First-principles data

Task: estimate the DFT-PBEsol result for BaLi4La (F-43m).
Answer: density of electronic states g(E) within roughly 0.2 eV on either side of the Fermi level 1.131 states/eV per atom